DFT-PBEsol gives GaAlAs2 (P3m1) (-0.8% biaxial strain in the (0001) plane) a strain perpendicular to the (0001) plane of 0.375 %.

DFT-PBE predicts that 4H-carborundum (-1.2% biaxial strain parallel to (0001)) has a strain perpendicular to the (0001) plane of 0.234 %.

rev-vdW-DF2 predicts that GeSb2S4 (R3m) (+0.75% biaxial strain parallel to (0001)) has a strain perpendicular to the (0001) plane of -0.823 %.

PBE+D3(BJ) gives Mo3ReS4Se4 (P3m1) (-1% biaxial strain parallel to (0001)) a strain perpendicular to the (0001) plane of 0.584 %.

DFT-PBEsol predicts that ThCo3 (R-3m) (+1% biaxial strain parallel to (0001)) has a strain perpendicular to the (0001) plane of -0.881 %.

DFT-PBEsol predicts that B6N5P (R3) (-3.6% biaxial strain in the (0001) plane) has a strain perpendicular to the (0001) plane of 0.631 %.

PBE+D3(BJ) predicts that Zn2PBr (R3m) (+1% biaxial strain parallel to (0001)) has a strain perpendicular to the (0001) plane of -0.530 %.

DFT-PBEsol predicts that TaN (P-62m) (-3% biaxial strain in the (0001) plane) has a strain perpendicular to the (0001) plane of 1.671 %.

DFT (LDA) predicts that PdCoO2 delafossite (-1% biaxial strain parallel to (0001)) has a strain perpendicular to the (0001) plane of 0.574 %.

rVV10 gives ordered W0.5Mo0.5STe (P-6m2) (+1.6% biaxial strain parallel to (0001)) a strain perpendicular to the (0001) plane of -0.808 %.

PBE+D3(BJ) predicts that ordered GaSe0.5S0.5 (P3m1) (-1.5% biaxial strain parallel to (0001)) has a strain perpendicular to the (0001) plane of 0.788 %.

DFT-PBEsol predicts that ordered Sn0.5Ge0.5Se (R-3m) (+1% biaxial strain parallel to (0001)) has a strain perpendicular to the (0001) plane of -0.961 %.